{"formula": "vitreous Hf2Si2O5N2", "case": "reaction Si-O + HCl → Si-Cl + H-O of one molecule with one Si-O bond, at one 1.61 Å bond picked for a low transition state, with the attacked Si bonded to 3 O and 1 N, and the leaving O to 2 Si at an angle of 176° to the bond", "xc": "r2SCAN+rVV10", "remark": "a learned potential made the glass", "zero-point vibrational energy correction for the pre-reactive complex with respect to the separated molecule and glass [eV]": 0.07}
{"formula": "ordered Ga0.25Al0.75P", "sg": "P-43m", "case": "manganese interstitial, an ordered alloy", "xc": "r2SCAN with HSE06 band edges", "remark": "a lower state may be missing", "ZPL (h⁺ capture at q = +1) [eV]": 1.34, "relaxation energy E_rel (hole capture, initial charge +1) [eV]": 0.15, "average phonon energy for hole capture in charge state +1 [meV]": 41, "lower bound on the Huang–Rhys factor S for hole capture in charge state +1": 3.6, "classical barrier for nonradiative hole capture in charge state +1 [eV]": 2.42, "emission linewidth at 300 K for hole capture by the +1 charge state [eV]": 0.22}
{"formula": "NbOI2-type TiOCl2 monolayer", "case": "uniform polarization reversal at fixed lattice, s is the path length over all atoms", "xc": "r2SCAN+rVV10", "remark": "not checked against measurements", "energy relative to the initial state at s = 0.08 Å [meV per 8-atom cell]": 9.6, "energy relative to the initial state at s = 0.15 Å [meV per 8-atom cell]": 53.1, "energy relative to the initial state at s = 0.23 Å [meV per 8-atom cell]": 109.5, "energy relative to the initial state at s = 0.34 Å [meV per 8-atom cell]": 27.8, "energy relative to the initial state at s = 0.46 Å [meV per 8-atom cell]": -2.0}
{"formula": "NH2/H-terminated Si(100)-(2×1) (one of each per dimer, all NH2 on the same side of the dimer row)", "case": "band of the scissor of NH2 bonded to Si (2 modes per cell) at the reacting site before the step N-H* + Hf(NEtMe)4 → N-Hf(NEtMe)3* + HNEtMe, 1.2 nm² cell", "xc": "DFT-PBEsol", "remark": "not checked against measurements", "integrated IR absorption intensity per cell, polarised along the surface normal [km/mol]": 18}
{"formula": "diamond-cubic Ge", "case": "nickel substitutional, in its lowest form at each charge", "xc": "hybrid DFT (HSE06)", "remark": "the spin is unsure; a charge isn't stable at this strain", "change in defect formation energy at -2% biaxial strain in the (001) plane, most favorable orientation, charge state 0 [meV]": -196, "change in defect formation energy at +2% biaxial strain in the (001) plane, most favorable orientation, charge state 0 [meV]": -58}
{"formula": "alpha-quartz O2Si", "case": "hafnium atom occupying a silicon lattice site adjacent to a magnesium atom occupying a silicon lattice site, charge -1, spin 1/2, about C1 symmetry, nucleus: Si with 4 O at 1.61 to 1.62 Å, 3.14 Å from the atom with the most spin", "xc": "DD-PBE0 on HSE06 geometries", "remark": "HSE06, which gave the structure, may spread the hole too far", "Voronoi atomic spin population ρ [electrons]": 0.000}
{"formula": "β-Ga2O3", "sg": "C2/m", "case": "Hg on Ga's site, charge 0, spin 1/2, on the Ga site with 6 O at a mean 2.00 Å, about C1 symmetry, nucleus: Ga with 6 O at 1.94 to 2.04 Å, 3.13 Å from the atom with the most spin", "xc": "PBEsol on HSE06 geometries", "⁶⁹Ga nuclear quadrupole coupling eQV_zz/h [MHz]": -5.85, "Voronoi atomic spin population ρ [electrons]": 0.000}
{"formula": "reaction Ir(MeCp)(cod)* → Ir(cod)* + (MeCp)* on Ir(111) precovered with 1.2 (MeCp) per nm²", "case": "1.61 nm² cell, cod: 1,5-cyclooctadiene", "xc": "RPBE//rev-vdW-DF2", "remark": "the path may rise further; only an estimate, as no saddle converged; the reactant is unbound in this method, so this means little", "barrier height from the adsorbed reactant to the transition state [eV]": 2.12}
{"formula": "Pt atom occupying an Ni site in amorphous Ni50Ta50", "case": "mean over sites", "xc": "PBEsol on r2SCAN geometries", "remark": "not checked against measurements; a learned potential made the glass; only 2 sites gave a value; sites were chosen for an easy hop of the host's atom", "E_bind to an adjacent Ni vacancy (> 0 for attraction) [eV]": 0.26, "hopping barrier to a neighbouring vacant Ni site [eV]": 1.74}
{"formula": "hydroxylated monoclinic HfO2 (-111) facet with 2.3 terminal OH and 2.3 μ-OH groups per nm²", "case": "C atom (in C6H14O2Ti; bonded to H, O and 2 C; C-O 1.42 Å, C-C 1.52 Å) of the adsorbed product of the step O-H* + O-Ti(OiPr)3* → (O)2Ti(OiPr)2* + iPrOH (earlier: Ti(OiPr)4 binds at O-H and loses OiPr as iPrOH), coverage 0.76 per nm²", "xc": "HSE06 ΔSCF on r2SCAN+rVV10 geometries", "remark": "not checked against measurements; the product may have lower forms", "core-level C 1s binding-energy shift (relative to C bonded to H, O and 2 C in gaseous Ti(OiPr)4) [eV]": -0.12}
{"formula": "gas-phase ligand exchange Ru(acac)2(CO)2 + Al(CH3)3 → Ru(acac)(CH3)(CO)2 + Al(acac)(CH3)2", "case": "acac: acetylacetonate", "xc": "ωB97X-D3(BJ)", "entropy change of the reaction at 298 K and 1 bar [J/(mol K)]": 7.8, "change in zero-point energy on reaction [kJ/mol]": 6.0}
{"formula": "TiN(111), with a full layer of O in the places of the next N, and H on one O in three", "case": "band of the antisymmetric Ti-O stretch of O bonded to Si and three Ti (2 modes per cell) at the reacting site after the step O-H* + SiMe3(NMe2) → O-SiMe3* + HNMe2, 0.9 nm² cell", "xc": "DFT-PBEsol", "remark": "not checked against measurements; an idealized termination; the product may have lower forms; less sure, as it couples to atoms that were held", "integrated IR absorption intensity per cell, polarised along the surface normal [km/mol]": 0.0}